Calculated properties

With r²SCAN, we obtain for an O atom (bonded to 1 In, 1 Ga and 2 Zn; 3.21 Å from the defect) at interstitial H (charge -1; as a hydroxyl; nearest metals Zn at 2.4 Å, Zn at 2.6 Å, Ga at 2.7 Å, In at 2.7 Å and In at 3.0 Å) in amorphous In-Ga-Zn oxide (In:Ga:Zn = 3:2:1) (remark: not checked against measurements; a learned potential made the glass; metals trap two of the electrons, and in HSE06 such forms are almost never as stable as charge +1; includes a lasting rearrangement of the glass; without the cell's charged background, about 0.2 eV higher per unit of positive charge; with the core hole its sign may differ) an initial-state O 1s core-level binding energy shift relative to the O average in the defect-free film of 0.08 eV and an initial-state O 1s core-level binding energy shift relative to the same atom in the defect-free structure of -0.46 eV.
With r²SCAN, we obtain for an O atom (bonded to 2 In, 1 Ga and 1 Zn; 2.79 Å from the defect) at an O vacancy (charge +2; the missing O was bonded to 1 In and 2 Zn; nearest metals Zn at 2.0 Å, In at 2.2 Å, Zn at 2.4 Å, Ga at 2.7 Å and Ga at 2.7 Å) in amorphous InGaZnO4 (remark: not checked against measurements; a learned potential made the glass; without the cell's charged background, about 0.2 eV higher per unit of positive charge; with the core hole its sign may differ) an initial-state O 1s core-level binding energy shift relative to the O average in the defect-free film of 0.42 eV and an initial-state O 1s core-level binding energy shift relative to the same atom in the defect-free structure of 0.02 eV.